Formula & Symmetry & Case & Method & Remark & Result & experiment \\
\hline
NaBBr4 & I-42m & - & r2SCAN & - & magnetic moment 0.00 μB per atom & - \\
YHgBi intermetallic & P4/nmm & - & r2SCAN+rVV10 & - & magnetic moment 0.00 μB per atom & - \\
calcium indium fluoride (CaInF3) & R-3c & - & r2SCAN & - & density 4.07 g/cm³; cohesive energy 4.58 eV/atom & - \\
YSiH & Cmcm & - & r2SCAN & - & phonon-limited resistivity at 300 K 18.5 μΩ cm & - \\
Rb2PbSnO3 & R3m & - & r2SCAN with spin-orbit coupling & - & band gap with spin-orbit coupling in r2SCAN 1.30 eV & - \\
CaBrCl & Pmn2_1 & - & HSE06 & - & calculated band gap 5.98 eV & - \\
lutetium rhodium boride (LuRh2B2) & I4/mmm & wavelength: 633, thickness: 10 & PBEsol & - & yellowness b* 5; chroma C* 6; share of sunlight that a flat surface absorbs 41 %; transmittance of daylight through a film 10 nm thick 23 %; width of the hyperbolic range of photon energy 0.00 eV; contrast of the reflectance between polarisations at 633 nm 7 points & - \\
CaTaN2 & P63/mmc & - & r2SCAN & the magnetic order is undecided & largest atomic moment 0.21 μB; magnetisation 0.14 T; size of the spin polarisation at Fermi level 33 %; lead of parallel spins over the best other order 2.7 meV per magnetic atom & - \\
calcium tantalum oxide (CaTa2O6) & P-31m & - & PBE0 & - & calculated least direct gap 6.70 eV; calculated band gap with spin-orbit coupling 6.67 eV; density 6.87 g/cm³ & CaTa2O6 (phase not stated): band gap = 4.0 eV \\
scandium hafnium phosphide (ScHfP2) & R-3m & - & r2SCAN & - & density 6.50 g/cm³; energy above competing phases 7 meV/atom; cohesive energy 5.87 eV/atom; states at Fermi level 0.35 per eV per atom & - \\
mercury molybdenum oxide (Hg2MoO4) & Cmcm & - & G0W0 with spin-orbit coupling & - & calculated band gap 3.83 eV & - \\
Ti2NbGeC2 & P6_3/mmc & - & PBEsol & - & formation energy -0.86 eV per atom & - \\
Lu2Al & Pnma & - & r2SCAN+rVV10 & - & calculated band gap 0.00 eV & - \\
LaIn3 & Pm-3m & - & r2SCAN & - & density 7.40 g/cm³; states at Fermi level 0.51 per eV per atom & - \\
Hf2TaNiH4 & P4/mmm & - & r2SCAN & - & magnetic moment 0.00 μB per atom & - \\
CsKCl2F2 & P4/mmm & - & DD-r2SCANH with spin-orbit coupling & - & calculated band gap 6.33 eV & - \\